compound & symmetry & system & method & remark & ground-state partial charge on aluminum from Bader analysis [e] & Al Bader charge variation ΔQ with respect to the perfect lattice [e] \\
\hline
α-Al$_{2}$O$_{3}$ & No. 167 & Cl$_\text{O}$-F$_\text{O}$ complex, charge -2, atom: Al with 1 F at 1.78 Å, 2 O at 1.94 to 2.07 Å, 1 Al at 2.31 Å and 1 Cl at 2.48 Å, part of the defect & DFT-r2SCAN & leaves out electrons in basins with no nucleus & 2.11 & -0.40 \\